First-principles data

- Na₃CuF₆ in R3̄, no. 148: r2SCAN+U+rVV10 density 3.23 g/cm³, energy above competing phases 10 meV/atom
- molybdic anhydride in P6̄2m, no. 189: r2SCAN+U density 1.33 g/cm³, energy above competing phases 233 meV/atom [expt.: MoO3 (rhombic, Pnma): density 4.7 g/cm³]
- Y₆Zn₂₃ in Fm3̄m, no. 225: DFT (r2SCAN) density 6.82 g/cm³, energy above competing phases 19 meV/atom, cohesive energy 2.37 eV/atom, states at Fermi level 0.31 per eV per atom
- Ta₂Te in P4/nmm, no. 129: optB86b-vdW density 12.58 g/cm³, energy above competing phases -7 meV/atom, states at Fermi level 0.81 per eV per atom
- AgMg₂InSe₄ in Cm, no. 8: DFT (r2SCAN) density 4.50 g/cm³, energy above competing phases 27 meV/atom, cohesive energy 3.33 eV/atom
- chalcopyrite CuGaS2 in I-42d: DFT (r2SCAN) density 4.41 g/cm³, energy above competing phases -68 meV/atom, cohesive energy 3.87 eV/atom [expt.: density 4.35 g/cm³ (chalcopyrite)]
- TaVSi₄ in P2, no. 3: DFT (r2SCAN) density 7.04 g/cm³, energy above competing phases 24 meV/atom, cohesive energy 5.65 eV/atom, states at Fermi level 0.41 per eV per atom
- Li₁₅Mg₄Ge in P4/mmm, no. 123: r2SCAN+rVV10 density 1.19 g/cm³, energy above competing phases 24 meV/atom, cohesive energy 1.86 eV/atom, states at Fermi level 0.32 per eV per atom
- Ta₃Ge in P4₂/n, no. 86: r2SCAN+rVV10 density 14.94 g/cm³, energy above competing phases -40 meV/atom, cohesive energy 7.61 eV/atom, states at Fermi level 0.47 per eV per atom [expt.: Ta3Ge (Fe3P type, I-4): density 14.83 g/cm³ (X-ray density, X-ray powder diffraction)]
- Zr₂CuGe₂ in C2/m, no. 12: DFT (r2SCAN) density 7.55 g/cm³, energy above competing phases 16 meV/atom, cohesive energy 5.33 eV/atom, states at Fermi level 0.44 per eV per atom
- Sn₃Ge in P4̄m2, no. 115: r2SCAN+rVV10 density 5.63 g/cm³, energy above competing phases 39 meV/atom, cohesive energy 3.58 eV/atom, states at Fermi level 0.04 per eV per atom
- SrBi₂Te₄ in R3̄m, no. 166: r2SCAN+rVV10 density 6.72 g/cm³, energy above competing phases 39 meV/atom, cohesive energy 3.15 eV/atom
- Hf₃SiC₂ in P6₃/mmc, no. 194: DFT (r2SCAN) density 11.20 g/cm³, energy above competing phases 58 meV/atom, cohesive energy 7.45 eV/atom, states at Fermi level 0.27 per eV per atom
- Ca₄Ir₆O₁₉ in I23, no. 197: DFT (r2SCAN) density 7.19 g/cm³, energy above competing phases 36 meV/atom, cohesive energy 5.15 eV/atom, states at Fermi level 0.19 per eV per atom
- rutile titanium(IV) oxide in P4₂/mnm, no. 136: DFT (r2SCAN) density 4.25 g/cm³, energy above competing phases 14 meV/atom, cohesive energy 6.77 eV/atom [expt.: density 4.23 g/cm³ (rutile), cohesive energy 6.5805 eV per atom (rutile, 0 K)]
- ZrTi in Pmma: DFT (r2SCAN) density 5.62 g/cm³, energy above competing phases 47 meV/atom, states at Fermi level 0.83 per eV per atom
- Ba2Cu2S3 in C2/m: r2SCAN+rVV10 density 4.65 g/cm³, energy above competing phases 83 meV/atom, cohesive energy 4.57 eV/atom
- PdSnF₆ in R3̄, no. 148: DFT (r2SCAN) density 4.98 g/cm³, energy above competing phases -58 meV/atom, cohesive energy 3.78 eV/atom
- KSc₄S₆ in Cmcm, no. 63: r2SCAN+rVV10 density 3.01 g/cm³, energy above competing phases 63 meV/atom, cohesive energy 5.41 eV/atom, states at Fermi level 0.26 per eV per atom
- ThNi₂Zn₃ in P6/mmm, no. 191: DFT (r2SCAN) density 9.61 g/cm³, energy above competing phases -16 meV/atom, cohesive energy 3.67 eV/atom, states at Fermi level 0.72 per eV per atom
- IrCuGe₂₄Si₃₂P₆ in P1, no. 1: DFT (r2SCAN) density 3.86 g/cm³, energy above competing phases 100 meV/atom, cohesive energy 4.26 eV/atom
- KCdSb in P63/mmc: r2SCAN+rVV10 density 4.53 g/cm³, energy above competing phases 28 meV/atom, cohesive energy 2.17 eV/atom
- lithium antimony hexafluoride in R3̄, no. 148: r2SCAN+rVV10 density 4.19 g/cm³, energy above competing phases -149 meV/atom, cohesive energy 4.00 eV/atom
- MgSb4O8 in P-1: DFT (r2SCAN) density 5.66 g/cm³, energy above competing phases 257 meV/atom, cohesive energy 4.14 eV/atom
- La₄SnTe₃ in I4/mmm, no. 139: r2SCAN+rVV10 density 6.41 g/cm³, energy above competing phases -3 meV/atom, cohesive energy 5.16 eV/atom, states at Fermi level 0.45 per eV per atom
- In2Te3 in Imm2: r2SCAN+rVV10 density 5.65 g/cm³, energy above competing phases 9 meV/atom, cohesive energy 2.97 eV/atom [expt.: In2Te3 (F-43m): density 5.8 g/cm³, cohesive energy 2.72 eV per atom (heats of formation)]
- LaMgSn₂ in I4̄2m, no. 121: DFT (r2SCAN) density 6.05 g/cm³, energy above competing phases 11 meV/atom, cohesive energy 3.67 eV/atom, states at Fermi level 0.16 per eV per atom
- Lu₂In in P6₃/mmc, no. 194: r2SCAN+rVV10 density 10.07 g/cm³, energy above competing phases -13 meV/atom, cohesive energy 4.37 eV/atom, states at Fermi level 0.93 per eV per atom
- SrMg₄Pd₂ in P4₂/mnm, no. 136: r2SCAN+rVV10 density 4.36 g/cm³, energy above competing phases 6 meV/atom, cohesive energy 3.04 eV/atom, states at Fermi level 0.46 per eV per atom
- Sc₂Rh₃Ga in P3̄m1, no. 164: DFT (r2SCAN) density 8.43 g/cm³, energy above competing phases 15 meV/atom, cohesive energy 5.56 eV/atom, states at Fermi level 0.15 per eV per atom
- PrCo₄B in P6/mmm, no. 191: DFT (r2SCAN) density 8.31 g/cm³, energy above competing phases 94 meV/atom, states at Fermi level 0.52 per eV per atom
- Dy2GaSi in P21/m: DFT (r2SCAN) density 7.78 g/cm³, energy above competing phases -15 meV/atom, states at Fermi level 0.52 per eV per atom